DFT results

[ωB97M-V//r²SCAN+rVV10] amorphous HfO₂ surface with an OH density of 6.7 nm⁻², tetrakis(dimethylamido)hafnium adsorbed on a full inhibitor layer of trimethoxy(propyl)silane (bound by Si(nPr)(OMe)3 + H* → SiC5H13O2* + CH4O; 2.5 per nm²), less one molecule per cell,, 1.19 nm² cell (remark: not checked against measurements; one patch of a glass that a learned potential made): molecular adsorption energy (negative if bound) = -1.05 eV
[r²SCAN+rVV10] clean Mo(110) surface, MoO2Cl2 adsorbed on a full inhibitor layer of ethanol (bound by EtOH → C2H5O* + ½ H2; 5.9 per nm²), less one molecule per cell,, 1.54 nm² cell (remark: not checked against measurements; the reference layer relaxed to a lower form): molecular adsorption energy (negative if bound) = -4.48 eV
[rev-vdW-DF2//r²SCAN+rVV10] clean W(110) surface, Mo(CO)6 adsorbed on a full inhibitor layer of aniline (bound by aniline → C6H6N* + ½ H2; 2.0 per nm²), 1.48 nm² cell (remark: not checked against measurements): molecular adsorption energy (negative if bound) = -0.47 eV
[rev-vdW-DF2//r²SCAN+rVV10] amorphous Al₂O₃ surface with an OH density of 7.2 nm⁻², MoO2Br2 adsorbed on a full inhibitor layer of bis(dimethylamino)dimethylsilane (bound by SiMe2(NMe2)2 + H* → SiC4H12N* + C2H7N; 1.8 per nm²), 1.11 nm² cell (remark: not checked against measurements; includes a rearrangement of the surface; one patch of a glass that a learned potential made; the slab has a lower form): molecular adsorption energy (negative if bound) = -1.03 eV
[optB88-vdW//r²SCAN+rVV10] bare Ru(0001), TiCl4 adsorbed on a full inhibitor layer of aniline (bound by aniline → C6H6N* + ½ H2; 1.9 per nm²), 1.57 nm² cell (remark: not checked against measurements): molecular adsorption energy (negative if bound) = -2.26 eV
[optB88-vdW//r²SCAN+rVV10] clean Cu(111) surface, tetrakis(ethylmethylamido)hafnium adsorbed on a full inhibitor layer of butylphosphonic acid (bound by BuPO3H2 → PC4H10O3* + ½ H2; 5.4 per nm²), 1.48 nm² cell (remark: not checked against measurements): molecular adsorption energy (negative if bound) = -0.83 eV
[rev-vdW-DF2//r²SCAN+rVV10] bare TiN(100) surface, MoO2Br2 adsorbed on a full inhibitor layer of butanethiol (bound by BuSH → C4H9S* + ½ H2; 5.6 per nm²), 1.78 nm² cell (remark: not checked against measurements; the reference layer relaxed to a lower form): molecular adsorption energy (negative if bound) = -0.34 eV
[r²SCAN+rVV10] amorphous SiO₂ after drying, with exposed, strained Si and a free OH coverage of 1.4 per nm², tricarbonyl(trimethylenemethane)ruthenium adsorbed on a full inhibitor layer of aniline (bound by aniline → C6H6N* + H*; 1.4 per nm²), less one molecule per cell,, 1.45 nm² cell (remark: not checked against measurements; one patch of a glass that a learned potential made; the slab has a lower form): molecular adsorption energy (negative if bound) = -0.67 eV
[optB88-vdW//r²SCAN+rVV10] a-Si₃N₄ slab terminated by NH₂ (4.3 nm⁻²) and NH (4.3 nm⁻²), Hf(NO3)4 adsorbed on a full inhibitor layer of acetic acid (bound by AcOH + NH2* → C2H3O2* + NH3; 4.3 per nm²), 1.16 nm² cell (remark: not checked against measurements; one patch of a glass that a learned potential made; the slab has a lower form): molecular adsorption energy (negative if bound) = -1.41 eV
[HSE06-D3(BJ)//r²SCAN+rVV10] amorphous TiO₂ surface with an OH density of 4.1 nm⁻², HfCl4 adsorbed on a full inhibitor layer of 3-hexyne (bound by hexyne + H* → C6H11*; 2.7 per nm²), less one molecule per cell,, 1.46 nm² cell (remark: not checked against measurements; one patch of a glass that a learned potential made): molecular adsorption energy (negative if bound) = -2.42 eV
[r²SCAN+rVV10] disordered RuO2 layer on Ru(0001), with 3.8 OH per nm² (a model of ruthenium's native oxide), HfCl4 adsorbed on a full inhibitor layer of acetic acid (bound by AcOH + OH* → C2H3O2* + H2O; 3.8 per nm²), less one molecule per cell,, 1.57 nm² cell (remark: not checked against measurements; a better pose may have been missed; one patch of a glass that a learned potential made; the reference layer relaxed to a lower form): molecular adsorption energy (negative if bound) = -1.86 eV